aqueous Ge-Si scission with HF2⁻ as the etching species (Ge(SiH3)(OH)2-SiH3 cluster for SiGe) (6 additional explicit water molecules, 1 M etchant, associative mechanism) was studied in r2SCAN-D4/SMD//B3LYP-D4 (remark: this method missed its lab check), where its Gibbs energy of the reactant complex relative to the separated reactants (25 °C) equals 13.2 kJ/mol, its Gibbs energy of the first intermediate relative to the separated reactants (adduct, 25 °C) equals 35.6 kJ/mol, its Gibbs energy of the second transition state relative to the separated reactants (Ge-Si breaks, 25 °C) equals 133.6 kJ/mol, its Gibbs energy of the second intermediate relative to the separated reactants (with the bond broken and a new group on the center, 25 °C) equals 122.7 kJ/mol, its Gibbs energy of the third transition state relative to the separated reactants (2 H transfers, 25 °C) equals 124.0 kJ/mol and its Gibbs energy of the product complex relative to the separated reactants (25 °C) equals -4.7 kJ/mol.

Within r2SCAN-D4/SMD//B3LYP-D4, the aqueous oxidation of the Si-H bond of Si-H on the dimer of a nine-atom cage cut from Si(100) and capped with H (a cluster model of silicon) by H2O2 with HCl (3 more explicit waters, c(etchant) = 1 mol/L, etchant preassembled, oxidation in one step) (remark: this method missed its lab check) is found to have a Gibbs energy of the reactant complex relative to the separated reactants (25 °C) of 28.5 kJ/mol, a Gibbs energy of the transition state relative to the separated reactants (Si-O forms, H-O forms, Si-H breaks, O-O breaks and H transfer, 25 °C) of 79.2 kJ/mol and a Gibbs energy of the product complex relative to the separated reactants (25 °C) of -391.4 kJ/mol.

aqueous Ti-O scission with HCl as the etching species (Ti(OH)3-OTi(OH)3 cluster for TiO2) (explicit solvation by 3 extra waters, 1 molar etchant in preassociated form, bond from metal to entering group formed first) was studied in ωB97M-V/SMD//B3LYP-D4 (remark: this method missed its lab check; includes the metal's uptake of water; the metal may hold too few waters; forms with a further bridge, which can be much lower, were left out), where its Gibbs energy of the reactant complex relative to the separated reactants (25 °C) equals -38.2 kJ/mol, its Gibbs energy of the first transition state relative to the separated reactants (Ti-Cl forms, 25 °C) equals -22.8 kJ/mol, its Gibbs energy of the intermediate relative to the separated reactants (with the bond whole and a new group other than water on the metal, 25 °C) equals -26.0 kJ/mol, its Gibbs energy of the second transition state relative to the separated reactants (Ti-O breaks, 25 °C) equals 5.9 kJ/mol and its Gibbs energy of the product complex relative to the separated reactants (25 °C) equals -5.8 kJ/mol.

Within ωB97M-V/C-PCM//B3LYP-D4, acid-promoted Ti-O bond hydrolysis of Ti(OSiH3)2(OH)-OSiH3 by H3O⁺ in aqueous solution (cluster model of Ti silicate) (explicit solvation by 3 extra waters, 1 molar etchant, hydrolytic mechanism) (remark: this method missed its lab check; includes the metal's uptake of water; the metal may hold too few waters; forms with a further bridge, which can be much lower, were left out) is found to have a Gibbs energy of the reactant complex relative to the separated reactants (25 °C) of -7.7 kJ/mol, a Gibbs energy of the transition state relative to the separated reactants (Ti-O breaks, 25 °C) of 53.8 kJ/mol and a Gibbs energy of the product complex relative to the separated reactants (25 °C) of 26.7 kJ/mol.

Within ωB97M-V/SMD//B3LYP-D4, Mo–O bond scission in MoO2(OH)-OMoO2OH, a molecular model of MoO3, via acidic hydrolysis with H3O⁺ in water (1 extra explicit H2O, 1 M etchant, hydrolysis) (remark: this method missed its lab check; includes the metal's uptake of water; the metal may hold too few waters; with so few waters the separated reactants lie too high, so the etchant seems too reactive; forms with a further bridge, which can be much lower, were left out) is found to have a Gibbs energy of the reactant complex relative to the separated reactants (25 °C) of 10.3 kJ/mol and a Gibbs energy of the product complex relative to the separated reactants (25 °C) of 54.1 kJ/mol.

the aqueous cleavage of the Si-N bond of Si(NH2)3-NH2 (a cluster model of silicon nitride) by HF2⁻ (4 further explicit waters, etchant at 1 mol/L, associative path) was studied in LC-ωPBE-D3(BJ)/SMD//B3LYP-D4 (remark: this method missed its lab check), where its Gibbs energy of the reactant complex relative to the separated reactants (25 °C) equals 3.9 kJ/mol, its Gibbs energy of the first transition state relative to the separated reactants (Si-F forms, 25 °C) equals 29.4 kJ/mol, its Gibbs energy of the intermediate relative to the separated reactants (adduct, 25 °C) equals -26.7 kJ/mol, its Gibbs energy of the second transition state relative to the separated reactants (Si-N breaks, 25 °C) equals 4.3 kJ/mol and its Gibbs energy of the product complex relative to the separated reactants (25 °C) equals -74.2 kJ/mol.

wet-chemical scission of the organosilicate low-k model compound Si(CH3)2(OH)–OSi(OH)3 at its Si–O bond by HF combined with H3PO4 in aqueous medium (explicit solvation by 3 extra waters, 1 molar etchant in preassociated form, associative channel) was studied in r2SCAN-D4/SMD//B3LYP-D4 (remark: this method missed its lab check), where its Gibbs energy of the reactant complex relative to the separated reactants (25 °C) equals 1.0 kJ/mol, its Gibbs energy of the first transition state relative to the separated reactants (Si-F forms and 3 H transfers, 25 °C) equals 71.3 kJ/mol, its Gibbs energy of the first intermediate relative to the separated reactants (adduct, 25 °C) equals 47.8 kJ/mol, its Gibbs energy of the second intermediate relative to the separated reactants (adduct, 25 °C) equals 62.8 kJ/mol and its Gibbs energy of the product complex relative to the separated reactants (25 °C) equals -8.9 kJ/mol.

Within PBE0-D3(BJ)/SMD//B3LYP-D4, the aqueous oxidation of the Si-H bond of Si(OSiH3)(SiH3)2-H (a cluster model of silicon's native oxide) by H2O2 with HCl (3 additional explicit water molecules, 1 M preassociated etchant, stepwise oxidation) (remark: this method missed its lab check) is found to have a Gibbs energy of the reactant complex relative to the separated reactants (25 °C) of 31.4 kJ/mol, a Gibbs energy of the intermediate relative to the separated reactants (adduct, 25 °C) of 105.5 kJ/mol, a Gibbs energy of the second transition state relative to the separated reactants (H-O forms, Si-H breaks, O-O breaks and H transfer, 25 °C) of 102.6 kJ/mol and a Gibbs energy of the product complex relative to the separated reactants (25 °C) of -422.3 kJ/mol.

Within LC-ωPBE-D3(BJ)/SMD//B3LYP-D4, the reaction GeH2(GeH3)-GeH3 + OH⁻ (Ge-Ge cleavage, aqueous, Ge cluster model) (explicit solvation by 4 extra waters, 1 molar etchant, direct channel, not via an adduct) (remark: this method missed its lab check) is found to have a Gibbs energy of the reactant complex relative to the separated reactants (25 °C) of 26.5 kJ/mol, a Gibbs energy of the first transition state relative to the separated reactants (Ge-O forms and Ge-Ge breaks, 25 °C) of 105.1 kJ/mol, a Gibbs energy of the intermediate relative to the separated reactants (with the bond broken and a new group on the center, 25 °C) of 103.4 kJ/mol, a Gibbs energy of the second transition state relative to the separated reactants (H transfer, 25 °C) of 117.6 kJ/mol and a Gibbs energy of the product complex relative to the separated reactants (25 °C) of 35.2 kJ/mol.

Within ωB97M-V/C-PCM//B3LYP-D4, Ti–O bond scission in Ti(OH)3-OTi(OH)3, a molecular model of TiO2, via acidic hydrolysis with H3O⁺ in water (explicit solvation by 2 extra waters, 1 molar etchant, hydrolytic mechanism) (remark: this method missed its lab check; includes the metal's uptake of water; the metal may hold too few waters; forms with a further bridge, which can be much lower, were left out) is found to have a Gibbs energy of the reactant complex relative to the separated reactants (25 °C) of -36.4 kJ/mol, a Gibbs energy of the transition state relative to the separated reactants (Ti-O breaks, 25 °C) of -5.9 kJ/mol and a Gibbs energy of the product complex relative to the separated reactants (25 °C) of -1.5 kJ/mol.

the hafnium silicate model compound SiF3-OHf(OH)3 undergoing H3PO4-facilitated Si–O hydrolysis in water (3 additional explicit water molecules, 1 M etchant, associative mechanism) was studied in LC-ωPBE-D3(BJ)/SMD//B3LYP-D4 (remark: this method missed its lab check; includes the metal's uptake of water; the metal may hold too few waters; forms with a further bridge, which can be much lower, were left out), where its Gibbs energy of the reactant complex relative to the separated reactants (25 °C) equals -49.1 kJ/mol, its Gibbs energy of the first transition state relative to the separated reactants (Si-O forms and 2 H transfers, 25 °C) equals -36.7 kJ/mol, its Gibbs energy of the first intermediate relative to the separated reactants (adduct, 25 °C) equals -59.5 kJ/mol, its Gibbs energy of the second intermediate relative to the separated reactants (adduct, 25 °C) equals -38.7 kJ/mol, its Gibbs energy of the third transition state relative to the separated reactants (Si-O forms, 25 °C) equals -23.0 kJ/mol and its Gibbs energy of the third intermediate relative to the separated reactants (adduct, 25 °C) equals -46.4 kJ/mol.

Within ωB97M-V/SMD//B3LYP-D4, oxidation of Si(SiH3)F2-H at its Si-H bond by H2O2 with added NH3 in aqueous solution (cluster model of Si) (3 additional explicit water molecules, 1 M preassociated etchant, stepwise oxidation) (remark: this method missed its lab check) is found to have a Gibbs energy of the reactant complex relative to the separated reactants (25 °C) of 24.5 kJ/mol, a Gibbs energy of the first transition state relative to the separated reactants (Si-O forms and H transfer, 25 °C) of 26.4 kJ/mol, a Gibbs energy of the intermediate relative to the separated reactants (adduct, 25 °C) of -15.9 kJ/mol and a Gibbs energy of the product complex relative to the separated reactants (25 °C) of -474.0 kJ/mol.

the Si-N bond-breaking reaction in wet etching of silicon nitride (modeled as a Si(NH2)(OH)2-NH2 cluster) by aqueous HF2⁻ with NH4⁺ (explicit solvation by 3 extra waters, 1 molar etchant in preassociated form, associative channel) was studied in ωB97M-V/SMD//B3LYP-D4 (remark: this method missed its lab check), where its Gibbs energy of the reactant complex relative to the separated reactants (25 °C) equals 3.4 kJ/mol, its Gibbs energy of the first transition state relative to the separated reactants (Si-F forms, 25 °C) equals 24.6 kJ/mol, its Gibbs energy of the intermediate relative to the separated reactants (adduct, 25 °C) equals -35.6 kJ/mol, its Gibbs energy of the second transition state relative to the separated reactants (Si-N breaks, 25 °C) equals -19.8 kJ/mol and its Gibbs energy of the product complex relative to the separated reactants (25 °C) equals -39.1 kJ/mol.

aqueous Si-Ge scission with HF as the etching species (SiH2(GeH3)-GeH3 cluster for SiGe) (4 additional explicit water molecules, 1 M etchant, associative mechanism) was studied in ωB97M-V/SMD//B3LYP-D4 (remark: this method missed its lab check), where its Gibbs energy of the reactant complex relative to the separated reactants (25 °C) equals 27.4 kJ/mol, its Gibbs energy of the first transition state relative to the separated reactants (Si-F forms and 2 H transfers, 25 °C) equals 72.3 kJ/mol, its Gibbs energy of the first intermediate relative to the separated reactants (adduct, 25 °C) equals 66.7 kJ/mol and its Gibbs energy of the product complex relative to the separated reactants (25 °C) equals -41.1 kJ/mol.

Within PBE0-D3(BJ)/SMD//B3LYP-D4, the reaction in water in which H2O2, acting with the F⁻ anion, oxidizes the Si–Ge bond of Si(GeH3)2(OH)-GeH3 (a molecular model of SiGe) (3 additional explicit water molecules, 1 M preassociated etchant, stepwise oxidation) (remark: this method missed its lab check) is found to have a Gibbs energy of the reactant complex relative to the separated reactants (25 °C) of 3.6 kJ/mol, a Gibbs energy of the first transition state relative to the separated reactants (Si-O forms and H transfer, 25 °C) of 62.2 kJ/mol, a Gibbs energy of the intermediate relative to the separated reactants (adduct, 25 °C) of 51.2 kJ/mol, a Gibbs energy of the second transition state relative to the separated reactants (Ge-O forms, Si-Ge breaks, O-O breaks and H transfer, 25 °C) of 70.2 kJ/mol and a Gibbs energy of the product complex relative to the separated reactants (25 °C) of -414.1 kJ/mol.

aqueous-phase Si–N bond scission by F⁻/NH4⁺ in the SiN_x model cluster Si(NH2)(OH)2-NH2 (explicit solvation by 3 extra waters, 1 molar etchant in preassociated form, associative channel) was studied in r2SCAN-D4/SMD//B3LYP-D4 (remark: this method missed its lab check), where its Gibbs energy of the reactant complex relative to the separated reactants (25 °C) equals 9.6 kJ/mol, its Gibbs energy of the first transition state relative to the separated reactants (Si-F forms, 25 °C) equals 35.2 kJ/mol, its Gibbs energy of the first intermediate relative to the separated reactants (adduct, 25 °C) equals 20.8 kJ/mol, its Gibbs energy of the second intermediate relative to the separated reactants (adduct, 25 °C) equals -23.4 kJ/mol, its Gibbs energy of the third transition state relative to the separated reactants (Si-N breaks, 25 °C) equals 1.6 kJ/mol and its Gibbs energy of the product complex relative to the separated reactants (25 °C) equals -61.1 kJ/mol.

Within ωB97M-V/C-PCM//B3LYP-D4, OH⁻ cleavage of Si-C in Si(OH)3-C6H5(aq), a cluster model of a low-κ film as made or after plasma (3 additional explicit water molecules, 1 M etchant, associative mechanism) (remark: this method missed its lab check) is found to have a Gibbs energy of the reactant complex relative to the separated reactants (25 °C) of -15.2 kJ/mol, a Gibbs energy of the first transition state relative to the separated reactants (Si-O forms, 25 °C) of 36.4 kJ/mol, a Gibbs energy of the intermediate relative to the separated reactants (adduct, 25 °C) of 18.4 kJ/mol, a Gibbs energy of the second transition state relative to the separated reactants (Si-C breaks and H transfer, 25 °C) of 94.6 kJ/mol and a Gibbs energy of the product complex relative to the separated reactants (25 °C) of -105.1 kJ/mol.

the aqueous cleavage of the Si-Si bond of SiH2(SiH3)-SiH3 (a cluster model of silicon) by OH⁻ (4 further explicit waters, etchant at 1 mol/L, associative path) was studied in LC-ωPBE-D3(BJ)/SMD//B3LYP-D4 (remark: this method missed its lab check), where its Gibbs energy of the reactant complex relative to the separated reactants (25 °C) equals 27.2 kJ/mol, its Gibbs energy of the first transition state relative to the separated reactants (Si-O forms, 25 °C) equals 52.0 kJ/mol, its Gibbs energy of the first intermediate relative to the separated reactants (adduct, 25 °C) equals 40.9 kJ/mol, its Gibbs energy of the second transition state relative to the separated reactants (Si-Si breaks, 25 °C) equals 69.8 kJ/mol, its Gibbs energy of the second intermediate relative to the separated reactants (with the bond broken and a new group on the center, 25 °C) equals 54.0 kJ/mol and its Gibbs energy of the third transition state relative to the separated reactants (H transfer, 25 °C) equals 55.3 kJ/mol.

Within ωB97M-V/C-PCM//B3LYP-D4, the B-O bond-breaking reaction of water with the borosilicate glass model BF2-OSi(OH)3 in aqueous solution (aided by NH3) (3 additional explicit water molecules, 1 M etchant, associative mechanism) (remark: this method missed its lab check) is found to have a Gibbs energy of the reactant complex relative to the separated reactants (25 °C) of 13.1 kJ/mol, a Gibbs energy of the first intermediate relative to the separated reactants (adduct, 25 °C) of -74.2 kJ/mol, a Gibbs energy of the second transition state relative to the separated reactants (H transfer, 25 °C) of 1.4 kJ/mol, a Gibbs energy of the second intermediate relative to the separated reactants (adduct, 25 °C) of -6.2 kJ/mol and a Gibbs energy of the product complex relative to the separated reactants (25 °C) of -67.0 kJ/mol.

Within r2SCAN-D4/SMD//B3LYP-D4, the aqueous cleavage of the Si-N bond of Si(OH)F2-NHSiH3 (a cluster model of silicon nitride) by HF with HCl (3 further explicit waters, etchant at 1 mol/L, its parts already together, associative path) (remark: this method missed its lab check) is found to have a Gibbs energy of the reactant complex relative to the separated reactants (25 °C) of 15.7 kJ/mol, a Gibbs energy of the first transition state relative to the separated reactants (Si-F forms and H transfer, 25 °C) of 41.0 kJ/mol, a Gibbs energy of the intermediate relative to the separated reactants (adduct, 25 °C) of -23.0 kJ/mol and a Gibbs energy of the product complex relative to the separated reactants (25 °C) of -52.6 kJ/mol.

Si–O bond scission in Si(OSiH3)F2-OSiH3, a molecular model of SiO2, via acidic hydrolysis with H3O⁺ in water (without additional explicit water molecules, etchant 1 mol L⁻¹, associative route) was studied in ωB97M-V/C-PCM//B3LYP-D4 (remark: this method missed its lab check; a structure keeps a stray imaginary mode; with so few waters the separated reactants lie too high, so the etchant seems too reactive), where its Gibbs energy of the reactant complex relative to the separated reactants (25 °C) equals 28.8 kJ/mol.

the aqueous reaction SnF3-OSi(OH)3 + HF (Sn–O cleavage, Sn silicate cluster model) (extra explicit waters: 3, etchant: 1 M, path: new group binds to the metal first) was studied in LC-ωPBE-D3(BJ)/SMD//B3LYP-D4 (remark: this method missed its lab check; includes the metal's uptake of water; the metal may hold too few waters; forms with a further bridge, which can be much lower, were left out), where its Gibbs energy of the reactant complex relative to the separated reactants (25 °C) equals -104.1 kJ/mol, its Gibbs energy of the first transition state relative to the separated reactants (Sn-F forms, 25 °C) equals -52.4 kJ/mol, its Gibbs energy of the first intermediate relative to the separated reactants (with the bond whole and a new group other than water on the metal, 25 °C) equals -116.7 kJ/mol, its Gibbs energy of the second transition state relative to the separated reactants (H transfer, 25 °C) equals -111.7 kJ/mol, its Gibbs energy of the second intermediate relative to the separated reactants (with the bond whole and a new group other than water on the metal, 25 °C) equals -122.7 kJ/mol and its Gibbs energy of the third transition state relative to the separated reactants (Sn-O breaks, 25 °C) equals -63.6 kJ/mol.

aqueous Sn-O scission with H3PO4 as the etching species (Sn(OH)3-OSn(OH)3 cluster for SnO2) (extra explicit waters: 2, etchant: 1 M, path: new group binds to the metal first) was studied in PBE0-D3(BJ)/SMD//B3LYP-D4 (remark: this method missed its lab check; includes the metal's uptake of water; the metal may hold too few waters; forms with a further bridge, which can be much lower, were left out), where its Gibbs energy of the reactant complex relative to the separated reactants (25 °C) equals -57.6 kJ/mol, its Gibbs energy of the first transition state relative to the separated reactants (Sn-O forms and H transfer, 25 °C) equals -42.4 kJ/mol, its Gibbs energy of the first intermediate relative to the separated reactants (with the bond whole and a new group other than water on the metal, 25 °C) equals -88.8 kJ/mol, its Gibbs energy of the second intermediate relative to the separated reactants (with the bond whole and a new group other than water on the metal, 25 °C) equals -102.4 kJ/mol and its Gibbs energy of the product complex relative to the separated reactants (25 °C) equals -63.9 kJ/mol.

Within PBE0-D3(BJ)/SMD//B3LYP-D4, the aqueous cleavage of the Ge-O bond of Ge(OH)3-OH by water (3 further explicit waters, in pure water, associative path) (remark: this method missed its lab check) is found to have a Gibbs energy of the reactant complex relative to the separated reactants (25 °C) of 9.8 kJ/mol, a Gibbs energy of the first transition state relative to the separated reactants (Ge-O forms, 25 °C) of 35.7 kJ/mol, a Gibbs energy of the first intermediate relative to the separated reactants (adduct, 25 °C) of 34.7 kJ/mol, a Gibbs energy of the second intermediate relative to the separated reactants (adduct, 25 °C) of 57.2 kJ/mol, a Gibbs energy of the third intermediate relative to the separated reactants (adduct, 25 °C) of 34.4 kJ/mol and a Gibbs energy of the product complex relative to the separated reactants (25 °C) of 9.0 kJ/mol.